Simulation summary

* PdNi3In2 (P-6m2, hexagonal), (0001)-plane biaxial strain: -1%: PBEsol volume 15.6 Å³ per atom
* MgFeF4 (Cmmm): PET-OMat-S (machine-learned potential) (remark: without LO-TO splitting) highest zone-center phonon frequency 482 cm⁻¹
* Al5PAs2Sb2 (Cm, monoclinic): PBE volume 25.4 Å³ per atom
* KAlTi2O6 (Pmm2, orthorhombic): PBEsol+U (remark: doubtful) hole mass (harmonic mean over directions) 2.721 m_e
* ScPb2SbO6 (P4/mmm, tetragonal): MACE-MPA-0 (machine-learned potential) volume 13.8 Å³ per atom
* ZrWSSe3 (P3m1): GFN1-xTB (tight binding) elastic constant C33 71.06 GPa, elastic constant C44 7.11 GPa, Poisson's ratio (Hill average) 0.318
* Nb2S5 (I4/mmm, tetragonal), 7.5 GPa: PBEsol density of states within about 0.2 eV of the Fermi level 0.377 states/eV per atom
* Ba2SnTiO6 (Amm2, orthorhombic), uniaxial [001] strain of +1.5%: rev-vdW-DF2 calculated band gap 2.14 eV
* Fe3Co3Cd2C2 (P4mm, tetragonal): PBE (remark: doubtful: it includes the strain energy of another functional's geometry) formation energy 0.15 eV per atom
* In4AlAs5 (R3m, rhombohedral), in the unit cell of In4AlP5: PBEsol mean distance to the nearest neighbour 2.490 Å, mean distance from the As site to its 4 nearest neighbours 2.512 Å
* Ge4SSe3 (Pm), +0.5% biaxial strain in the (001) plane: WC calculated smallest direct gap 0.984 eV
* HgSiCSe, atomically thin sheet, ε_biax = +3% in plane: SCAN (remark: doubtful) work function 4.36 eV